Relaxed structures from a DFT study of interstitial Mn at the perfect screw dislocation in Si (Fd-3m)

They can include metastable forms and reference structures, such as a clean host or a free molecule. Learned potentials proposed many of the starting structures, and made any amorphous part.

The defect in the dipole's cell (MnSi576, charge +3, net moment 4 μB), relaxed in r2SCAN:
577
Lattice="20.3435 -18.8596 1.9249 19.8426 18.8596 -1.9245 0 0 15.3992" pbc="T T T"
Si 28.888 9.819 -0.959
Si 13.284 8.959 -0.694
Si 26.65 9.088 -0.736
Si 13.276 6.604 -0.626
Si 15.503 9.765 -0.556
Si 24.408 13.015 -0.583
Si 17.759 5.876 -0.465
Si 24.432 5.932 -0.532
Si 19.976 6.682 -0.453
Si 19.97 9.041 -0.498
Si 22.191 9.846 -0.541
Si 15.507 12.123 -0.527
Si 22.187 12.207 -0.489
Si 17.723 12.929 -0.449
Si 17.786 3.52 -0.319
Si 17.707 15.285 -0.315
Si 19.915 16.104 -0.295
Si 13.566 -0.451 0.049
Si 15.732 0.363 -0.025
Si 39.073 0.387 0.004
Si 19.856 18.456 -0.044
Si 5.594 0.443 0.078
Si 28.776 0.54 0.299
Si 24.641 -3.506 0.402
Si 13.5 -2.81 0.363
Si 5.485 2.787 0.361
Si 34.533 3.476 0.395
Si 32.317 2.655 0.518
Si 11.314 -3.699 0.645
Si 26.861 -2.703 0.551
Si 7.715 3.51 0.611
Si 11.304 -6.018 0.719
Si 7.708 5.884 0.706
Si 29.148 -6.681 0.843
Si 30.013 6.678 0.844
Si 29.144 -9.042 0.922
Si 30.019 9.037 0.919
Si 9.052 -6.681 1.041
Si 9.926 9.01 0.972
Si 9.923 6.648 1.053
Si 31.373 -5.941 1.181
Si 27.75 3.691 1.235
Si 27.761 6.012 1.164
Si 12.163 9.746 1.194
Si 25.538 9.864 1.232
Si 31.378 -3.581 1.27
Si 14.406 5.842 1.344
Si 25.54 12.226 1.296
Si 6.761 -2.661 1.375
Si 12.199 2.678 1.35
Si 16.627 6.641 1.438
Si 23.317 6.71 1.403
Si 16.624 8.999 1.386
Si 23.314 9.07 1.368
Si 18.843 9.803 1.428
Si 14.385 12.897 1.389
Si 4.543 -3.481 1.497
Si 33.596 -2.815 1.524
Si 25.567 2.796 1.53
Si 14.419 3.484 1.494
Si 21.099 5.907 1.479
Si 18.838 12.161 1.472
Si 21.054 12.968 1.459
Si 10.281 -0.548 1.604
Si 18.911 2.737 1.638
Si 21.121 3.548 1.618
Si 21.029 15.323 1.604
Si 33.539 -0.468 1.806
Si 23.339 -0.379 1.926
Si 2.199 0.418 1.905
Si 12.4 0.355 1.885
Si 18.982 0.385 1.916
Si 25.504 0.437 1.86
Si 35.742 0.36 1.909
Si 16.777 -0.429 1.96
Si 6.673 -0.336 2.027
Si 19.163 -16.12 2.184
Si 21.372 -15.304 2.204
Si 21.279 -3.537 2.213
Si 16.828 -2.784 2.193
Si 21.35 -12.947 2.338
Si 19.089 -6.696 2.344
Si 14.616 -3.586 2.294
Si 23.488 -2.722 2.264
Si 35.67 2.704 2.266
Si 4.36 3.576 2.287
Si 16.885 -12.216 2.378
Si 23.567 -12.146 2.413
Si 16.876 -9.857 2.43
Si 23.566 -9.787 2.445
Si 19.098 -9.055 2.388
Si 14.629 -5.942 2.425
Si 21.307 -5.893 2.356
Si 14.662 -13.02 2.468
Si 25.792 -6.629 2.517
Si 10.151 -2.77 2.512
Si 12.413 -9.086 2.625
Si 25.786 -8.984 2.583
Si 12.414 -6.738 2.632
Si 28.041 -3.501 2.583
Si 31.157 3.494 2.551
Si 28.028 -5.868 2.705
Si 8.81 2.869 2.657
Si 31.154 5.858 2.692
Si 28.8 0.572 2.796
Si 8.707 0.563 2.933
Si 28.891 9.836 2.897
Si 7.932 -5.862 3.031
Si 11.056 5.847 3.044
Si 32.516 -6.768 3.109
Si 28.912 2.878 3.07
Si 26.652 6.738 3.14
Si 26.657 9.091 3.133
Si 7.943 -3.494 3.153
Si 30.264 -2.81 3.185
Si 11.057 3.482 3.186
Si 13.28 6.63 3.233
Si 13.277 8.991 3.168
Si 24.437 5.937 3.323
Si 15.502 9.774 3.298
Si 22.188 9.839 3.308
Si 15.499 12.131 3.328
Si 24.406 13.002 3.26
Si 34.724 -3.608 3.438
Si 17.753 5.868 3.384
Si 19.971 6.675 3.395
Si 19.968 9.034 3.351
Si 22.186 12.198 3.359
Si 17.716 12.936 3.405
Si 36.931 -2.792 3.549
Si 3.394 -2.716 3.479
Si 15.559 2.698 3.474
Si 17.775 3.51 3.528
Si 24.453 3.58 3.453
Si 17.695 15.293 3.542
Si 22.244 2.77 3.561
Si 19.904 16.107 3.562
Si 26.78 -0.334 3.731
Si 3.24 -0.376 3.824
Si 36.895 -0.438 3.787
Si 15.6 0.355 3.835
Si 22.3 0.419 3.843
Si 32.529 0.368 3.814
Si 39.093 0.385 3.838
Si 19.832 18.457 3.838
Si 13.375 -0.457 3.932
Si 20.108 -0.399 3.865
Si 5.404 0.439 3.898
Si 30.428 -0.58 4.001
Si 22.495 -16.091 4.106
Si 18.039 -15.341 4.141
Si 17.953 -3.565 4.131
Si 20.164 -2.753 4.112
Si 24.643 -3.483 4.245
Si 13.486 -2.801 4.212
Si 5.471 2.798 4.213
Si 34.531 3.493 4.247
Si 18.012 -12.983 4.282
Si 24.688 -12.928 4.34
Si 20.231 -12.177 4.273
Si 20.224 -9.817 4.315
Si 15.755 -6.721 4.337
Si 22.442 -6.653 4.303
Si 17.974 -5.922 4.264
Si 13.542 -12.235 4.436
Si 15.759 -9.08 4.37
Si 22.446 -9.014 4.357
Si 24.664 -5.847 4.4
Si 26.863 -2.662 4.363
Si 32.314 2.687 4.373
Si 26.909 -12.148 4.511
Si 13.54 -9.882 4.503
Si 26.91 -9.793 4.523
Si 11.254 -3.523 4.46
Si 7.656 3.687 4.498
Si 11.264 -5.897 4.555
Si 7.668 6.006 4.572
Si 29.148 -6.688 4.693
Si 30.019 6.664 4.68
Si 29.139 -9.046 4.769
Si 9.928 9.026 4.823
Si 30.019 9.025 4.761
Si 9.047 -6.661 4.9
Si 9.919 6.667 4.898
Si 31.401 -6.033 5.013
Si 27.794 5.923 5.013
Si 31.409 -3.716 5.078
Si 27.794 3.564 5.078
Si 12.155 9.777 5.07
Si 25.529 9.874 5.084
Si 6.771 -2.693 5.196
Si 12.209 2.647 5.228
Si 14.405 5.828 5.193
Si 16.625 8.996 5.234
Si 23.311 9.07 5.219
Si 25.529 12.229 5.151
Si 14.379 12.907 5.25
Si 4.551 -3.499 5.337
Si 14.427 3.466 5.349
Si 21.094 5.908 5.327
Si 16.627 6.636 5.289
Si 23.311 6.711 5.252
Si 18.846 9.802 5.276
Si 18.843 12.161 5.318
Si 21.062 12.971 5.307
Si 33.597 -2.841 5.364
Si 25.584 2.794 5.377
Si 21.041 15.329 5.449
Si 8.688 0.534 5.453
Si 18.905 2.737 5.483
Si 21.116 3.551 5.463
Si 33.689 -0.484 5.631
Si 6.57 -0.37 5.732
Si 18.968 0.384 5.736
Si 25.715 0.45 5.688
Si 16.778 -0.433 5.76
Si 23.483 -0.365 5.77
Si 2.194 0.416 5.808
Si 35.839 0.36 5.766
Si 12.294 0.323 5.88
Si 19.167 -16.124 6.031
Si 16.822 -2.785 6.032
Si 21.377 -15.312 6.052
Si 14.611 -3.591 6.138
Si 21.298 -3.523 6.067
Si 23.515 -2.71 6.121
Si 35.673 2.699 6.108
Si 4.357 3.577 6.143
Si 21.355 -12.954 6.187
Si 16.888 -12.208 6.229
Si 19.102 -9.047 6.24
Si 19.097 -6.688 6.197
Si 21.317 -5.882 6.208
Si 14.667 -13.009 6.324
Si 23.573 -12.152 6.263
Si 16.881 -9.849 6.281
Si 23.567 -9.794 6.294
Si 14.63 -5.946 6.265
Si 12.408 -9.083 6.445
Si 25.793 -9.011 6.427
Si 12.406 -6.726 6.433
Si 25.789 -6.648 6.36
Si 28.009 -3.498 6.402
Si 8.818 2.756 6.364
Si 31.132 3.503 6.403
Si 28.012 -5.865 6.546
Si 10.161 -2.881 6.505
Si 30.358 -0.587 6.464
Si 31.145 5.867 6.543
Si 28.888 9.818 6.74
Si 10.261 -0.576 6.783
Si 7.915 -5.859 6.891
Si 30.254 -2.872 6.906
Si 11.039 5.843 6.885
Si 32.498 -6.725 7.006
Si 7.913 -3.494 7.033
Si 28.919 2.813 6.986
Si 11.025 3.477 7.008
Si 26.651 6.725 6.957
Si 13.282 8.963 7.007
Si 26.654 9.076 6.965
Si 13.274 6.608 7.075
Si 15.501 9.768 7.145
Si 24.41 13.012 7.119
Si 17.76 5.875 7.236
Si 24.436 5.931 7.165
Si 19.978 6.681 7.247
Si 19.972 9.039 7.202
Si 22.192 9.844 7.159
Si 15.503 12.127 7.175
Si 22.189 12.205 7.211
Si 34.708 -3.598 7.298
Si 3.413 -2.717 7.32
Si 15.577 2.704 7.332
Si 24.451 3.574 7.296
Si 17.721 12.929 7.251
Si 36.916 -2.788 7.412
Si 22.239 2.768 7.402
Si 17.787 3.519 7.381
Si 17.702 15.286 7.385
Si 19.912 16.104 7.404
Si 32.392 0.302 7.486
Si 22.294 0.414 7.641
Si 13.565 -0.452 7.749
Si 3.373 -0.374 7.681
Si 20.085 -0.401 7.688
Si 36.862 -0.438 7.69
Si 26.736 -0.344 7.738
Si 15.73 0.362 7.674
Si 39.054 0.385 7.713
Si 19.851 18.457 7.656
Si 5.596 0.443 7.779
Si 28.871 0.597 7.765
Si 22.49 -16.089 7.967
Si 18.041 -15.338 7.989
Si 17.943 -3.561 7.976
Si 20.156 -2.753 7.955
Si 18.014 -12.982 8.129
Si 20.232 -12.177 8.119
Si 17.966 -5.919 8.112
Si 24.661 -3.489 8.1
Si 13.499 -2.811 8.063
Si 5.486 2.788 8.06
Si 34.524 3.461 8.096
Si 24.69 -12.926 8.199
Si 20.226 -9.818 8.163
Si 15.754 -9.077 8.22
Si 22.447 -9.014 8.205
Si 15.746 -6.719 8.188
Si 22.445 -6.654 8.154
Si 24.669 -5.852 8.247
Si 26.887 -2.68 8.246
Si 32.289 2.643 8.189
Si 13.532 -12.22 8.285
Si 11.314 -3.7 8.345
Si 7.716 3.512 8.31
Si 26.904 -12.126 8.409
Si 13.526 -9.857 8.35
Si 26.909 -9.775 8.399
Si 11.304 -6.019 8.419
Si 7.708 5.887 8.405
Si 29.141 -6.666 8.539
Si 30.008 6.671 8.532
Si 29.143 -9.031 8.62
Si 30.018 9.032 8.617
Si 9.051 -6.682 8.742
Si 9.925 9.017 8.669
Si 9.923 6.653 8.751
Si 31.35 -5.886 8.882
Si 27.762 3.654 8.918
Si 27.764 5.985 8.865
Si 12.158 9.764 8.887
Si 25.542 9.854 8.933
Si 31.332 -3.499 8.976
Si 12.199 2.677 9.049
Si 14.406 5.841 9.041
Si 25.543 12.219 8.996
Si 6.763 -2.661 9.075
Si 16.627 6.641 9.137
Si 23.32 6.708 9.101
Si 16.624 8.999 9.084
Si 23.316 9.068 9.068
Si 18.844 9.803 9.126
Si 14.377 12.91 9.086
Si 4.545 -3.483 9.197
Si 33.572 -2.813 9.223
Si 25.567 2.799 9.229
Si 14.419 3.483 9.193
Si 21.101 5.905 9.178
Si 18.839 12.16 9.17
Si 21.055 12.967 9.158
Si 10.282 -0.548 9.304
Si 18.913 2.735 9.337
Si 21.124 3.546 9.315
Si 21.031 15.323 9.301
Si 33.455 -0.468 9.492
Mn 30.696 0.608 9.49
Si 23.352 -0.381 9.618
Si 2.196 0.418 9.604
Si 12.4 0.354 9.585
Si 18.985 0.383 9.607
Si 25.521 0.442 9.551
Si 35.685 0.372 9.615
Si 16.778 -0.431 9.655
Si 6.676 -0.336 9.726
Si 19.157 -16.121 9.885
Si 21.368 -15.305 9.904
Si 21.28 -3.538 9.911
Si 16.828 -2.785 9.89
Si 21.348 -12.948 10.038
Si 19.088 -6.699 10.043
Si 14.615 -3.587 9.992
Si 23.492 -2.725 9.96
Si 35.654 2.71 9.976
Si 4.361 3.577 9.986
Si 16.877 -12.225 10.077
Si 23.567 -12.145 10.112
Si 16.871 -9.863 10.128
Si 23.568 -9.785 10.145
Si 19.095 -9.059 10.088
Si 14.628 -5.944 10.124
Si 21.307 -5.895 10.055
Si 14.649 -13.029 10.163
Si 25.794 -6.621 10.218
Si 10.151 -2.771 10.212
Si 12.412 -9.09 10.323
Si 25.787 -8.979 10.282
Si 12.412 -6.741 10.332
Si 28.038 -3.485 10.291
Si 31.134 3.477 10.281
Si 28.031 -5.857 10.409
Si 8.811 2.87 10.356
Si 31.136 5.856 10.387
Si 8.709 0.564 10.632
Si 28.89 9.831 10.596
Si 7.932 -5.864 10.732
Si 11.056 5.848 10.741
Si 32.505 -6.743 10.799
Si 28.874 2.867 10.809
Si 26.659 6.716 10.846
Si 26.66 9.076 10.835
Si 7.943 -3.495 10.854
Si 30.235 -2.744 10.948
Si 28.711 0.542 10.873
Si 11.057 3.483 10.885
Si 13.28 6.631 10.927
Si 13.277 8.993 10.857
Si 24.436 5.936 11.024
Si 19.968 9.033 11.049
Si 15.502 9.777 10.993
Si 22.189 9.838 11.006
Si 15.498 12.135 11.022
Si 24.406 13.002 10.958
Si 34.713 -3.592 11.142
Si 17.753 5.867 11.082
Si 19.972 6.674 11.093
Si 22.186 12.198 11.058
Si 17.716 12.937 11.1
Si 36.924 -2.789 11.247
Si 3.395 -2.716 11.176
Si 15.56 2.697 11.172
Si 17.775 3.509 11.226
Si 24.454 3.58 11.155
Si 17.698 15.295 11.236
Si 22.244 2.769 11.26
Si 19.907 16.107 11.257
Si 3.243 -0.375 11.52
Si 26.667 -0.395 11.48
Si 36.87 -0.435 11.482
Si 15.601 0.354 11.532
Si 22.294 0.417 11.531
Si 39.077 0.385 11.529
Si 19.835 18.458 11.525
Si 13.376 -0.458 11.631
Si 20.103 -0.402 11.557
Si 5.407 0.439 11.595
Si 32.469 0.368 11.59
Si 22.495 -16.091 11.804
Si 18.032 -15.344 11.841
Si 17.95 -3.569 11.829
Si 20.161 -2.756 11.809
Si 13.485 -2.803 11.911
Si 5.472 2.798 11.911
Si 18.005 -12.986 11.982
Si 24.688 -12.928 12.039
Si 20.226 -12.181 11.972
Si 20.219 -9.822 12.014
Si 15.751 -6.727 12.036
Si 22.434 -6.662 12.004
Si 17.97 -5.927 11.963
Si 24.621 -3.502 11.951
Si 30.36 -0.576 12.042
Si 34.525 3.494 11.961
Si 13.534 -12.25 12.137
Si 15.753 -9.087 12.07
Si 22.441 -9.021 12.057
Si 24.655 -5.861 12.103
Si 26.842 -2.708 12.087
Si 32.301 2.697 12.113
Si 26.91 -12.147 12.21
Si 13.532 -9.892 12.203
Si 26.911 -9.792 12.222
Si 11.253 -3.525 12.159
Si 7.657 3.687 12.196
Si 11.263 -5.899 12.255
Si 7.669 6.005 12.27
Si 29.149 -6.686 12.394
Si 30.012 6.653 12.391
Si 29.14 -9.044 12.468
Si 9.93 9.023 12.521
Si 30.016 9.019 12.461
Si 9.047 -6.665 12.599
Si 9.92 6.665 12.597
Si 31.401 -6.024 12.715
Si 27.789 5.908 12.737
Si 31.417 -3.703 12.794
Si 12.161 9.765 12.762
Si 25.528 9.874 12.779
Si 25.528 12.23 12.848
Si 6.771 -2.693 12.895
Si 12.209 2.648 12.926
Si 27.791 3.54 12.852
Si 14.405 5.829 12.889
Si 16.624 8.997 12.93
Si 23.31 9.07 12.918
Si 14.385 12.907 12.946
Si 4.551 -3.499 13.035
Si 14.427 3.466 13.047
Si 21.093 5.908 13.027
Si 16.627 6.636 12.986
Si 23.31 6.711 12.953
Si 18.845 9.802 12.974
Si 18.843 12.162 13.015
Si 21.061 12.971 13.005
Si 33.602 -2.821 13.076
Si 25.569 2.786 13.086
Si 21.041 15.33 13.147
Si 8.688 0.534 13.152
Si 18.904 2.737 13.182
Si 21.115 3.551 13.162
Si 33.679 -0.467 13.399
Si 6.57 -0.369 13.431
Si 18.967 0.383 13.433
Si 25.642 0.441 13.412
Si 16.777 -0.434 13.458
Si 23.431 -0.376 13.478
Si 2.196 0.416 13.5
Si 35.838 0.364 13.468
Si 12.296 0.324 13.578
Si 19.165 -16.124 13.729
Si 21.376 -15.314 13.749
Si 16.821 -2.786 13.73
Si 14.61 -3.592 13.837
Si 21.283 -3.531 13.768
Si 23.497 -2.72 13.825
Si 35.679 2.703 13.815
Si 4.357 3.575 13.841
Si 21.353 -12.956 13.886
Si 16.882 -12.211 13.931
Si 19.098 -9.052 13.94
Si 19.09 -6.693 13.897
Si 21.309 -5.889 13.908
Si 14.659 -13.01 14.03
Si 23.572 -12.155 13.962
Si 16.876 -9.852 13.982
Si 23.565 -9.797 13.994
Si 14.628 -5.949 13.965
Si 12.405 -9.089 14.146
Si 25.791 -9.017 14.127
Si 12.404 -6.731 14.133
Si 25.785 -6.656 14.063
Si 28.009 -3.516 14.125
Si 8.818 2.756 14.063
Si 31.121 3.489 14.149
Si 10.161 -2.881 14.204
Si 28.012 -5.881 14.253
Si 31.135 5.858 14.256
Si 10.262 -0.576 14.482
Si 30.415 -0.613 14.504
Si 7.915 -5.859 14.589
Si 11.039 5.842 14.584
Si 32.511 -6.743 14.695
Si 7.913 -3.494 14.732
Si 30.263 -2.926 14.654
Si 11.025 3.476 14.707
Si 26.643 6.74 14.661
Si 28.914 2.757 14.77
Si 34.721 -3.598 14.999
Si 3.413 -2.717 15.018
Si 15.577 2.705 15.031
Si 24.443 3.575 15.004
Si 36.928 -2.788 15.107
Si 22.232 2.769 15.104
Si 32.441 0.328 15.292
Si 3.371 -0.373 15.377
Si 20.07 -0.402 15.393
Si 26.662 -0.38 15.425
Si 36.891 -0.438 15.378
Si 22.271 0.415 15.354
Si 22.49 -16.089 15.664
Si 18.044 -15.337 15.687
Si 17.939 -3.563 15.677
Si 20.149 -2.754 15.658
Si 18.014 -12.982 15.83
Si 20.232 -12.178 15.818
Si 17.963 -5.921 15.813
Si 24.689 -12.928 15.898
Si 20.223 -9.821 15.862
Si 15.751 -9.08 15.921
Si 22.444 -9.02 15.905
Si 15.743 -6.722 15.888
Si 22.437 -6.662 15.853
Si 24.659 -5.865 15.949
Si 13.525 -12.226 15.993
Si 26.904 -12.13 16.108
Si 13.522 -9.861 16.052
Si 26.908 -9.781 16.099
